Calculated properties

An O atom (bonded to 2 Ga and 1 Zn; 3.98 Å from the defect) at interstitial H (charge +1; as a hydroxyl; nearest metals Ga at 2.4 Å, Zn at 2.6 Å, Ga at 2.7 Å, Ga at 3.3 Å and In at 3.4 Å) in amorphous In-Ga-Zn oxide (In:Ga:Zn = 1:2:1) was studied in r2SCAN (remark: not checked against measurements; a learned potential made the glass; without the cell's charged background, about 0.2 eV higher per unit of positive charge; with the core hole its sign may differ), where its O 1s binding energy shift without final-state effects, relative to the O average in the defect-free film equals -0.01 eV and its O 1s BE shift (initial state only, same atom, defective minus pristine) equals -0.01 eV.

An O atom (bonded to 1 In and 3 Zn; 2.75 Å from the defect) (the higher in shift of 2 such) at an O vacancy holding two H (charge 0; as two H on metals; the missing O was bonded to 4 Zn; nearest metals Zn at 1.9 Å, Zn at 1.9 Å, Zn at 2.3 Å, Zn at 2.4 Å and Zn at 3.1 Å) in amorphous indium-zinc oxide (1:5 In:Zn) was studied in r2SCAN (remark: not checked against measurements; a learned potential made the glass; with the core hole its sign may differ), where its O 1s binding energy shift without final-state effects, relative to the O average in the defect-free film equals -0.02 eV and its O 1s BE shift (initial state only, same atom, defective minus pristine) equals -0.07 eV.

Within PBEsol, the band of the bend of CH bonded to C and Si (the lower in wavenumber of 2 such; one mode per cell) at the reacting site after the step C2H2(g) → C2H2* (at the two atoms of one dimer (bare Si and bare Si)) on H/Si(001)-(2×1) (fully covered apart from the reacting sites) (simulation cell of 2.4 nm²) (remark: not checked against measurements; the product may have lower forms) is found to have a surface-normal component of the infrared intensity per cell of 0.0 km/mol.

Within r2SCAN, Pd on Mo's site in MoC (P-6m2) is found to have a Pd Bader charge of 0.21 e, a Pd magnetic moment of 0 μB, a trace of the relaxation volume tensor of 0.9 Å3, a minimum Pd-C distance of 2.28 Å and a minimum Pd-Mo distance of 2.80 Å.

Within r2SCAN+rVV10, bilayer of CdI2-type ZnBr2 on PtSe2 in parallel AbC AbC stacking (sites lettered from the bottom) (registry given bottom first, anions in caps, strained to a shared lattice constant a) (remark: not checked against measurements) is found to have a calculated VBM–CBM gap of 1.6 eV.

Within optB88-vdW on rev-vdW-DF2 geometries, an ordered monolayer of the sulfonic acid C4H10O3S (R-SO3H → RSO3* + H*, R = butyl, H* on a surface anion) on pristine RuO2(110) (coverage 3.4 molecules nm⁻², 2 per surface cell) (remark: this kind of calculation missed its lab check; r2SCAN+rVV10's magnetism here may be an artefact; such changes were mostly too negative; noisy by about 0.05 eV; without spin, though the layer may be magnetic) is found to have a work-function modification Δϕ due to the coating of 0.04 eV.

the reaction Pt(CH3)3Cp(g) + 16 N2O(g) → Pt(s) + 8 CO2(g) + 7 H2(g) + 16 N2(g) was studied in optB88-vdW//rev-vdW-DF2 (remark: this method missed its lab check, putting depositions too far uphill), where its ΔEel for the reaction equals -38.28 eV, its Gibbs free energy change at 200 °C for gaseous reactants and products each at 1 bar equals -49.08 eV, its Gibbs free energy change at 300 °C for gaseous reactants and products each at 1 bar equals -50.93 eV and its Gibbs free energy change at 400 °C for gaseous reactants and products each at 1 bar equals -52.83 eV.

Within RPBE//r2SCAN+rVV10, the reaction TiCl3* → TiCl2* + Cl* (further dissociation; following TiCl4 → TiCl3* + Cl*; the grafted Ti is bonded to three Al of the surface) on pristine Al(111) surface (surface supercell of 1.10 nm²) (remark: not checked against measurements; a lower path may exist) is found to have an activation energy relative to the initial point of the path of 0.48 eV and a barrier for the reverse reaction of 0.03 eV.

Within r2SCAN on HSE06 geometries, a Mg substitutional on Hf complexed with an interstitial Cu atom in monoclinic HfO2 (charge +2, spin 1/2, about C1 symmetry, nucleus: O with 3 Hf at 2.05 to 2.14 Å, 2.64 Å from the atom with the most spin) (remark: in a test radical the isotropic part was over 25% off the all-electron value) is found to have an isotropic ¹⁷O HFCC of -18.0 MHz and a ¹⁷O dipolar hyperfine coupling T (A∥ = a_iso + 2T) of -18.6 MHz.

Nb/MgO(100) (single adatom, bare surface) (not reacted with the substrate) was studied in rev-vdW-DF2 (remark: the same calculation in r2SCAN+rVV10 missed its lab check; the program warned about an electronic state), where its binding energy relative to the free atom (positive = bound) equals 1.65 eV.

Within HSE06, a Hg substitutional on Si in beta-Si3N4 (charge +1, spin 3/2, about C1 symmetry, nucleus: Si with 4 N at 1.71 to 1.74 Å, 3.66 Å from the atom with the most spin) (remark: the ground state is unsure; the isotropic part lacks core polarization) is found to have a ²⁹Si isotropic hyperfine coupling constant of 8.94 MHz and an axial component b of the ²⁹Si hyperfine tensor (A∥ = a + 2b) of 0.16 MHz.

Within harmonic transition-state theory on rev-vdW-DF2, the reaction Ti(N(CH3)2)3(Cp)* → Ti(N(CH3)2)3* + (Cp)* on Si-terminated C49-TiSi2(021) (axes a < c < b) (remark: this method missed its lab check on barriers; only an estimate, as no saddle converged) is found to have a log10 of the forward rate constant in s⁻¹ at 200 °C of 4.9, a log10 of the forward rate constant in s⁻¹ at 300 °C of 6.3, a log10 of the forward rate constant in s⁻¹ at 400 °C of 7.3, a log₁₀(k_−1/s⁻¹), reverse step, per site with θ = 1 for each reacting adsorbate, T = 300 °C of 0.3 and a log10 of the probability of reaction per surface impingement from the gas at 300 °C of -4.4.